DFT results

HSE06 gives the point defect Sn_{Zr} in monoclinic ZrO2 (space group P21/c) (spin magnetic moments of 1 and 0 μB in charge states +1 and 0, respectively) (remark: from an extrapolated curve; such values missed their lab check) a structural relaxation energy of the q = +1 state from the atomic positions of the q = 0 state of 0.98 eV and a Huang–Rhys factor on the q = +1 potential energy surface, starting from the q = 0 structure of 26.

DD-r2SCAN predicts that the point defect Ti_{Zn} in cubic ZnSe (spin magnetic moments of 1 and 2 μB in charge states +1 and 0, respectively) (remark: such values missed their lab check) has a structural relaxation energy of the q = +1 state from the atomic positions of the q = 0 state of 0.33 eV, a Huang–Rhys factor on the q = +1 potential energy surface, starting from the q = 0 structure of 14, an effective vibrational energy ħΩ of the charge +1 state along the +1/0 configuration coordinate of 22 meV, a structural relaxation energy of the q = 0 state from the atomic positions of the q = +1 state of 0.33 eV, a Huang–Rhys factor on the q = 0 potential energy surface, starting from the q = +1 structure of 14 and an effective vibrational energy ħΩ of the charge 0 state along the +1/0 configuration coordinate of 22 meV.